Simulation summary

Q: What does r²SCAN give for Ac2Hf3O9 (P-3c1)?
A: The mass density is 9.04 g cm⁻³, the E_compound − E_competing phases is 51 meV per atom and the E_coh per atom is 7.45 eV/atom.

Q: What does LDA give for ScCrC2 (P63/mmc)?
A: The mass density is 5.13 g cm⁻³ and the density of states at the Fermi level is 0.44 per eV per atom.

Task: estimate the r²SCAN result for CdTl2In (Fm-3m).
Answer: mass density 9.61 g cm⁻³, E_coh per atom 1.84 eV/atom and density of states at the Fermi level 0.492 per eV per atom

Q: What does r²SCAN give for post-perovskite calcium iridate?
A: The mass density is 8.24 g cm⁻³, the E_coh per atom is 5.45 eV/atom and the density of states at the Fermi level is 0.238 per eV per atom.

Q: What does r²SCAN give for half-Heusler ZrRhBi?
A: The mass density is 10.18 g cm⁻³, the E_compound − E_competing phases is -235 meV per atom and the E_coh per atom is 5.31 eV/atom.

Q: What does PBEsol give for platinum monoboride (P63/mmc)?
A: The mass density is 15.77 g cm⁻³ and the density of states at the Fermi level is 0.49 per eV per atom.
In the lab, it shows a density of 17.25 g/cm³ (hexagonal, theoretical density).

Q: What does r²SCAN give for LiSrP (P63/mmc)?
A: The mass density is 3.13 g cm⁻³, the E_compound − E_competing phases is -69 meV per atom and the E_coh per atom is 3.41 eV/atom.

Task: estimate the r²SCAN result for YInS2 (R-3m).
Answer: mass density 4.32 g cm⁻³, E_compound − E_competing phases 58 meV per atom and E_coh per atom 4.73 eV/atom

Q: What does r²SCAN give for Ra3Ga3NbSi2O14 (P1)?
A: The mass density is 6.12 g cm⁻³, the E_compound − E_competing phases is 37 meV per atom and the E_coh per atom is 5.77 eV/atom.

Q: What does r²SCAN give for CsP5 (Imm2)?
A: The mass density is 2.30 g cm⁻³, the E_compound − E_competing phases is 81 meV per atom and the E_coh per atom is 3.20 eV/atom.

Q: What does r²SCAN give for Li4Pd3Ag (P-6m2)?
A: The mass density is 6.62 g cm⁻³, the E_compound − E_competing phases is 18 meV per atom, the E_coh per atom is 3.02 eV/atom and the density of states at the Fermi level is 0.24 per eV per atom.

Q: What does r²SCAN give for beta-lithium phosphate (Pmn21)?
A: The mass density is 2.51 g cm⁻³, the E_compound − E_competing phases is -151 meV per atom and the E_coh per atom is 5.02 eV/atom.
Experiment gives Li3PO4 (Pmn21) a density of 2.46 g/cm³ (lithiophosphate, measured specific gravity).

Q: What does r²SCAN give for Pt2ZnAl2Si (P-4m2)?
A: The mass density is 8.91 g cm⁻³, the E_coh per atom is 4.86 eV/atom and the density of states at the Fermi level is 0.366 per eV per atom.

Q: What does PBEsol give for ThIrP (P3m1)?
A: The mass density is 13.00 g cm⁻³ and the density of states at the Fermi level is 0.46 per eV per atom.

Task: estimate the r²SCAN result for NaMgSbO4 (Imma).
Answer: mass density 4.43 g cm⁻³, E_compound − E_competing phases 51 meV per atom and E_coh per atom 4.46 eV/atom

Task: estimate the r²SCAN+rVV10 result for ThWN3 (Pm-3m).
Answer: mass density 12.20 g cm⁻³, E_compound − E_competing phases 84 meV per atom, E_coh per atom 7.12 eV/atom and density of states at the Fermi level 0.214 per eV per atom

Q: What does r²SCAN+rVV10 give for ZnC2PH6Cl (Cmc21)?
A: The mass density is 1.96 g cm⁻³, the E_compound − E_competing phases is 41 meV per atom and the E_coh per atom is 3.64 eV/atom.

Task: estimate the r²SCAN+D4 result for tetragonal bismuth oxide iodide (P4/nmm).
Answer: mass density 7.83 g cm⁻³ and E_compound − E_competing phases -35 meV per atom
Experiment gives it a density of 8.01 g/cm³ (tetragonal).

Q: What does r²SCAN give for Hg3Zn4 (R-3m)?
A: The mass density is 10.16 g cm⁻³, the E_coh per atom is 0.97 eV/atom and the density of states at the Fermi level is 0.278 per eV per atom.

Task: estimate the r²SCAN result for Ba3Zn2As2O2 (R-3m).
Answer: mass density 5.68 g cm⁻³, E_compound − E_competing phases -10 meV per atom and E_coh per atom 3.99 eV/atom

Q: What does r²SCAN+D4 give for ordered Zr0.5Ti0.5S2 (P2/m)?
A: The mass density is 3.47 g cm⁻³ and the E_compound − E_competing phases is 24 meV per atom.

Q: What does rev-vdW-DF2 give for CsNa2BP2 (I4/mmm)?
A: The mass density is 2.58 g cm⁻³ and the E_compound − E_competing phases is 2 meV per atom.

Q: What does r²SCAN give for LiAl(CN2)2 (C2/c)?
A: The mass density is 2.40 g cm⁻³, the E_compound − E_competing phases is 16 meV per atom and the E_coh per atom is 5.58 eV/atom.

Task: estimate the r²SCAN result for Li2Be2SiTe5 (C2).
Answer: mass density 4.39 g cm⁻³, E_compound − E_competing phases 31 meV per atom and E_coh per atom 3.23 eV/atom